## α-cristobalite SiO2(101) with 4.9 single silanols per nm², reaction O-BCl2* + H2O + H2O → O-BCl(OH)* + HCl + H2O (co-reactant's ligand exchange; following O-H* + BCl3 → O-BCl2* + HCl; the grafted B is bonded to one O of the surface), 1.63 nm² cell
HSE06-D3(BJ)//r2SCAN+rVV10 results
remark: not checked against measurements
E_coads of both molecules before reaction, negative = bound: -1.66 eV
reaction energy ΔE, separated reactants → separated products: -0.47 eV
best-site reaction energy including product desorption, from separated reactants to separated products (best of the sites found): -0.61 eV
E_rxn with the gaseous product still adsorbed, relative to the separated reactants: -1.47 eV
total E_des of the two product gases: 1.00 eV